Computed values

With r2SCANh, we obtain for GeO32Sn16Ti7 (I222) a calculated band gap with spin-orbit coupling of 1.91 eV, a density of 5.50 g/cm³ and an energy above competing phases of 46 meV/atom.